1. third intermediate (INT3) in the aqueous HF cleavage of the Si-N bond of SiF3-NHSiH3, a silicon nitride cluster model, 1 further explicit water, etchant at 1 mol/L, associative path; at this point: adduct: ωB97M-V/SMD//B3LYP-D4 Wiberg bond index of the Si–N bond to the leaving group 0.44, intrinsic atomic orbital partial charge on the central silicon atom 2.00 e, IAO charge on the leaving N -0.94 e, new-bond Si–O Wiberg index 0.35
2. fourth intermediate in the aqueous cleavage of the Si-N bond of SiF2-NH in the ring SiF2NH(SiH2NH) (a cluster model of silicon nitride) by water (helped by H3PO4), 3 further explicit waters, etchant at 1 mol/L, associative path; at this point: adduct: ωB97M-V/SMD//B3LYP-D4 Wiberg bond index of the Si–N bond to the leaving group 0.64, intrinsic atomic orbital partial charge on the central silicon atom 1.84 e, IAO charge on the leaving N -1.20 e